Simulation summary

Crystal & System & Theory & Remark & net Ir deposition per ALD cycle at 400 °C [atoms/nm²] \\
\hline
thermal ALD of Ir on Ir(111) from Ir(C2H4)2Cp, then N2O & doses: 10 Pa for 2 s then 100 Pa for 10 s, with 5 s purges & a mean-field microkinetic model on RPBE//rev-vdW-DF2 (worse than guessing on published processes) & this model missed its lab check; the model has no sink for the precursor's carbon, so any that stays limits growth; etching; that may be false, as this functional puts deposition too far uphill; etching may be this functional's error & -0.83 \\